DFT results

1. 2×1-reconstructed Ge(001), otherwise H-terminated, reaction GeH3* → GeH* + H2(g) (elimination from an adsorbed fragment; the group's H leaves with one of its own H atoms) at the two atoms of one dimer (Ge-GeH3 and Ge-H), surface supercell of 2.56 nm²: r2SCAN+rVV10 (remark: the surface rearranged as it relaxed) E_ZPE(TS) − E_ZPE(initial state) -0.12 eV, zero-point energy correction to the reaction energy to the separated products -0.16 eV
2. hydrogen-passivated Si(100)-2×1 surface with one H bonded to each dimer Si atom, reaction Si-H* + SiH3(NSi2H6) → Si-NSi2H6* + SiH4 (ligand's swap with surface hydrogen), simulation cell of area 1.18 nm²: r2SCAN+rVV10 (remark: the saddle covers only part of the step) zero-point energy correction to the activation barrier from the adsorbed state 0.01 eV, vibrational zero-point contribution to the saddle-point energy relative to the reactants at infinite separation 0.04 eV